1. Si(110) with all other surface sites terminated by H, reaction BH2* + H* → BH* + H2(g) (elimination from an adsorbed fragment; the group's H leaves with the other site's H, and its B atom bonds to that site) at two bonded surface atoms (Si-BH2 and Si-H), calculated in a cell of 1.25 square nanometers: r²SCAN+rVV10 zero-point correction to the reaction energy (to the separated products) -0.18 eV
2. gaseous PFBr2, name: dibromofluorophosphine: ωB97M-V//ωB97X-D3(BJ) Br 4p character of the orbital vacated on vertical ionization 54 %, P 3p character of the orbital vacated on vertical ionization 24 %, P 3s character of the orbital vacated on vertical ionization 15 %, F 2p character of the orbital vacated on vertical ionization 5 %, rms radius of the hole orbital for vertical ionization 2.0 Å
3. B-Nb2O5, Cu interstitial: DD-RSH-CAM (remark: this charge state isn't settled) shortest Cu–O separation, defect charge +5 1.93 Å, shortest Cu–O separation, defect charge +4 1.92 Å, shortest Cu–O separation, defect charge +3 1.90 Å, shortest Cu–O separation, defect charge +2 1.93 Å, shortest Cu–O separation, defect charge +1 1.96 Å, shortest Cu–O separation, defect charge 0 1.96 Å
4. Si0.5Ge0.5(100), with OH on each dimer's Si and H on its Ge, on alternate sides of the row, reaction OH* + aniline → NHPh* + H2O, 10 Pa gas pressure, 1.22 nm² cell: transition-state theory on rev-vdW-DF2//r²SCAN+rVV10 (remark: this method missed its lab check on sticking probabilities; one random arrangement of the alloy; with estimated vibrations) base-10 logarithm of the per-site net rate in s⁻¹ at 150 °C, assuming no competing reactions -10.9, base-10 logarithm of the per-site net rate in s⁻¹ at 250 °C, assuming no competing reactions -9.1, base-10 logarithm of the per-site net rate in s⁻¹ at 350 °C, assuming no competing reactions -7.8, base-10 logarithm of the per-site net rate in s⁻¹ at 450 °C, assuming no competing reactions -6.9
5. a shorted capacitor of polar (Pca21) Hf0.5Zr0.5O2 (001) between Mo(110) electrodes, 8 cation planes thick, ordered alloy, bcc Mo strained to fit the film, single domain, polarization counted from cubic fluorite, with Si in place of all the outermost cations at its top interface, polarized toward the top interface: PBEsol with a finer k-mesh on r²SCAN+rVV10 geometries (remark: the same calculation in HSE06 missed its lab check; an interface reacted) electron barrier Φ_e at the interface with negative bound polarization charge 1.29 eV, Schottky barrier for electrons Φ_Bn (P toward the contact) 0.72 eV, hole barrier height for polarization directed away from the interface 2.73 eV, E_F − E_V at the interface that the polarisation points towards 3.31 eV
6. gas-phase reaction Hf(CH3O)3Cp + Si(OH)(CH3)(OSiH3)2 → Hf(OSi(CH3)(OSiH3)2)(CH3O)2Cp + CH3OH, second reactant: a molecular model of a silanol beside a methyl; surface modeled: a low-k organosilicate: ωB97X-D3(BJ) internuclear separation of the reacting Hf–O bond in the first reactant 1.94 Å, MBO(Hf–O) for the reacting bond in the first reactant 1.02, Hf partial charge in the first reactant (Hirshfeld scheme) 0.73 e, length of the reacting H–O bond in the second reactant 0.96 Å, Mayer bond order of the second reactant's reacting hydrogen–oxygen bond 0.93
7. 2H-phase WS2 (P63/mmc) with 2.08% N-for-S substitution (dopant concentration 7.7×10²⁰ cm⁻³), bulk layered material, ordered neutral dopants, lattice constants fixed at pristine r2SCAN+rVV10 values, SOC neglected: r²SCAN on r²SCAN+rVV10 geometries (remark: not checked against measurements) ΔE of the lowest split CBM level (doped minus undoped) 0.023 eV, Bloch spectral weight of the lowest-lying level of the split CB edge 52 %, ΔE of the second-lowest split CBM level (doped minus undoped) 0.075 eV, spectral weight of the second-lowest level of the split conduction band edge 28 %, shift of the third-lowest component of the split CBM relative to the undoped CBM 0.198 eV, spectral weight of the third-lowest level into which the conduction band edge splits 14 %
8. O interstitial in amorphous Ga2O3, site hosting a peroxo group at defect charge 0, each O bound to two Ga (1.97, 1.98 Å for one and 1.94, 1.95 Å for the other), Fermi level at the bottom of the conduction band, with respect to 1/2 O2: DD-PBE0 (remark: a learned potential made the glass; not checked against measurements, and a related check on crystals missed; one site in one model) defect formation energy, q = 0 0.92 eV, defect formation energy, q = -2 -3.24 eV
9. oxygen vacancy in amorphous indium–zinc oxide (In:Zn atomic ratio 1:3), number of atoms: 153, sample index: 5: HSE06 (relaxed in HSE06) + transition-state theory with r²SCAN prefactors (remark: a learned potential made the glass; not checked against measurements) log10 D (cm²/s) at 100 °C, q = +2 -16.3, log10 D (cm²/s) at 200 °C, q = +2 -12.9, log10 D (cm²/s) at 300 °C, q = +2 -10.7, log10 D (cm²/s) at 400 °C, q = +2 -9.2
10. amorphous oxide of Ga and Zn in the atomic ratio 5:1, Zn atom (bonded to 4 O; 2.44 Å from the defect) at interstitial H (charge +1; as a hydroxyl; nearest metals Zn at 2.4 Å, Ga at 2.6 Å, Ga at 2.6 Å, Zn at 2.8 Å and Zn at 2.8 Å): HSE06 on r²SCAN geometries (remark: such values missed their lab check; a learned potential made the glass) ⁶⁷Zn NQCC (C_Q) 33.2 MHz
11. isolated Al atom dissolved in low-density a-SiO2, defect charge +1, energetically preferred site of each cell, arithmetic mean over cells: r2SCAN meta-GGA (remark: this method missed its lab check; the glass is a bond-switching model) d_NN of Al 1.69 Å
12. the gas-phase dissociation Sb(iPr)Cl2⁺ → Sb(iPr)Cl⁺ + Cl: ωB97M-V//ωB97X-D3(BJ) (remark: not checked against measurements) reaction energy for dissociation at 0 K 2.43 eV
13. bare AlN(10-10), C atom (in CF; bonded to F, and to N and Al of the surface) of reacted CF2 (split into CF (on Al and N) and F (on Al)), coverage 1.08 per nm²: r²SCAN ΔSCF on r²SCAN+rVV10 geometries (remark: not checked against measurements; other products may be lower) initial-state contribution to the C 1s core-level shift relative to C bonded to 2 F in gas-phase CF2 -2.34 eV
14. cation-deficient wurtzite Zn0.67Mg0.33O with 6.25% of cation sites vacant to compensate Ga on 12.5% of cation sites, cell and ions relaxed to zero stress, single Zn23Mg16Ga6O48 SQS cell: r²SCAN+rVV10 average volume per cation 23.18 Å3, axial ratio c/a 1.562, average internal parameter u 0.3981
15. amorphous Si3N4 with 4.3 NH2 and 4.3 NH per nm², (cyclopentadienyl)tris(dimethylamido)hafnium adsorbed on a full inhibitor layer of CF3COOH (bound by CF3COOH + NH2* → C2O2F3* + NH3; 3.4 per nm²), less one molecule per cell,, 1.16 nm² cell: r²SCAN+rVV10 (remark: not checked against measurements; one patch of a glass that a learned potential made; the slab has a lower form) molecular ΔE_ads (negative for binding) -1.03 eV
16. molybdenum substituted for one silicon atom 2.6 Å beneath the silicon-terminated (011) surface of RhSi with the MnP-type structure, unit cell with b < a < c: rev-vdW-DF2 (remark: this method missed its lab check on pure metals) Mo-for-Si substitution energy vs. solid molybdenum and silicon 2.81 eV